{"compound": "Sr2In2Bi2Sb", "space_group": "C2/m", "method": "r2SCAN+rVV10", "DOS at E_F with SOC [per eV per atom]": 0.31}